Computed values

crystal & symmetry & system & functional & remark & result \\
\hline
NbWMo$_2$S$_8$ & P3m1 & neutral S vacancy (site 5 of 8), 36-atom cell, from the pure elements & rev-vdW-DF2 & doubtful: it includes the strain energy of another functional's geometry & defect formation energy 3.29 eV \\
RuGa$_3$ & P4$_2$/mnm & (100) face, 6.4 Å film & LDA & - & vacuum work function 4.45 eV \\